We ran RS-DDH on C28H16N2 (space group C2/c, no. 15) and found that its theoretical lowest direct bandgap is 2.962 eV.
When MgAgAlSe3 (space group Cm) (-1% uniaxial strain along [010]) is calculated with PBEsol, the average electron effective mass is 0.14 m₀.
When AuCu3-type PuAl3 (+1.5% isotropic strain within the (001) plane) is calculated with MACE-MPA-0 (machine-learned potential), the atomic volume is 19.9 Å³ per atom.
We ran HSE06 on FeNiTi2O6 (space group R3, no. 146) and found that its total magnetic moment per atom is 0.60 Bohr magnetons per atom.